DFT results

compound & system & functional & remark & result \\
\hline
one H2 molecule on free-standing pristine monolayer InSe & at the transition state for passing through & r2SCAN+rVV10 & - & largest harmonic wavenumber from the guest-only partial Hessian (sheet frozen) 4345 cm^-1; 2nd highest guest harmonic frequency in the rigid-sheet approximation 906 cm^-1; 3rd highest harmonic vibrational frequency of the guest (sheet fixed) 904 cm^-1; harmonic wavenumber of guest mode 4 in descending order of frequency (sheet held fixed) 289 cm^-1; harmonic wavenumber of guest mode 5 in descending order of frequency (sheet held fixed) 280 cm^-1; ν‡ along the reaction coordinate (sheet held fixed) 478 cm^-1 \\
one Br atom on free-standing monolayer h-BN with a single N vacancy & the relaxed defect's two sides differ, and one is called the upper, where it lands from above & r2SCAN+rVV10 & - & largest harmonic wavenumber from the guest-only partial Hessian (sheet frozen) 209 cm^-1 \\
one Ar atom on free-standing graphene with a ten-atom hole (two fused rings) whose 8 rim atoms each carry one H & at the transition state for passing through & r2SCAN+rVV10 & within the noise & 2nd highest guest harmonic frequency in the rigid-sheet approximation 97 cm^-1; real wavenumber along the path with the sheet held still 12 cm-1 \\
one Cl atom on free-standing graphene with a six-atom hole (one ring) whose 6 rim atoms are replaced by N & where it lands & r2SCAN+rVV10 & within the noise & 2nd highest guest harmonic frequency in the rigid-sheet approximation 87 cm^-1; 3rd highest harmonic vibrational frequency of the guest (sheet fixed) 42 cm^-1 \\
pristine free-standing h-BN monolayer with one H atom on its surface & as landed & r2SCAN+rVV10 & - & harmonic wavenumber of the guest with the sheet held still (3rd highest mode, negative if imaginary) -203 cm-1 \\
single H$_{2}$ molecule on a suspended graphene membrane with one hydrogen-passivated pore (six atoms of one ring removed, 6 edge sites, one H per site) & at the transition state for permeation & r2SCAN+rVV10 & - & largest harmonic wavenumber from the guest-only partial Hessian (sheet frozen) 4467 cm^-1; 2nd highest guest harmonic frequency in the rigid-sheet approximation 720 cm^-1; 3rd highest harmonic vibrational frequency of the guest (sheet fixed) 672 cm^-1; harmonic wavenumber of guest mode 4 in descending order of frequency (sheet held fixed) 511 cm^-1; harmonic wavenumber of guest mode 5 in descending order of frequency (sheet held fixed) 448 cm^-1; ν‡ along the reaction coordinate (sheet held fixed) 378 cm^-1 \\
atomic Br (one atom) on free-standing graphene with a single-ring hexavacancy lined by 6 O atoms in place of its rim carbons & at the transition state for permeation & r2SCAN+rVV10 & - & largest harmonic wavenumber from the guest-only partial Hessian (sheet frozen) 135 cm^-1; 2nd highest guest harmonic frequency in the rigid-sheet approximation 119 cm^-1 \\
one hydrogen atom on suspended graphene containing a single carbon vacancy & at the transition state for permeation & r2SCAN+rVV10 & - & largest harmonic wavenumber from the guest-only partial Hessian (sheet frozen) 3496 cm^-1; 2nd highest guest harmonic frequency in the rigid-sheet approximation 1417 cm^-1; 3rd highest harmonic vibrational frequency of the guest (sheet fixed) 315 cm^-1 \\
one Se atom on free-standing pristine monolayer h-BN & at the transition state for passing through & r2SCAN+rVV10 & bonds of the sheet break open & largest harmonic wavenumber from the guest-only partial Hessian (sheet frozen) 345 cm^-1; 2nd highest guest harmonic frequency in the rigid-sheet approximation 295 cm^-1 \\
single N atom interacting with a perfect free-standing monolayer of 1H-MoS$_{2}$ & as landed & r2SCAN+rVV10 & - & largest harmonic wavenumber from the guest-only partial Hessian (sheet frozen) 836 cm^-1; 2nd highest guest harmonic frequency in the rigid-sheet approximation 185 cm^-1 \\
single He atom interacting with a perfect free-standing monolayer of 1H-WS$_{2}$ & at the transition state for permeation & r2SCAN+rVV10 & - & largest harmonic wavenumber from the guest-only partial Hessian (sheet frozen) 938 cm^-1; 2nd highest guest harmonic frequency in the rigid-sheet approximation 895 cm^-1; real wavenumber along the path with the sheet held still 164 cm-1 \\
one CH4 molecule on free-standing monolayer h-BN with a ten-atom hole (two fused rings) whose 8 rim atoms each carry one H & at the saddle point for crossing the sheet, with one of the relaxed defect's two inequivalent sides defined as upper & r2SCAN+rVV10 & - & largest harmonic wavenumber from the guest-only partial Hessian (sheet frozen) 3208 cm^-1; 2nd highest guest harmonic frequency in the rigid-sheet approximation 3164 cm^-1; 3rd highest harmonic vibrational frequency of the guest (sheet fixed) 3142 cm^-1; harmonic wavenumber of guest mode 4 in descending order of frequency (sheet held fixed) 3045 cm^-1; harmonic wavenumber of guest mode 5 in descending order of frequency (sheet held fixed) 1557 cm^-1; harmonic wavenumber of guest mode 6 in descending order of frequency (sheet held fixed) 1545 cm^-1 \\